First-principles data

wolfram (space group Pm-3n), Ag solute by r²SCAN (remark: this method missed its lab check on differences between solutes) -> activation energy for vacancy-mediated diffusion at equilibrium, referenced to the most stable site 6.52 eV
iridium (space group Fm-3m), Bi solute by PBEsol on r²SCAN geometries (remark: the same calculation in r2SCAN missed its lab check on differences between solutes) -> activation energy for vacancy-mediated diffusion at equilibrium, referenced to the most stable site 3.80 eV
Os (space group P63/mmc), dissolved Na by RPBE on r²SCAN geometries (remark: the same calculation in r2SCAN missed its lab check on differences between solutes) -> activation energy for vacancy-mediated diffusion at equilibrium, referenced to the most stable site 5.41 eV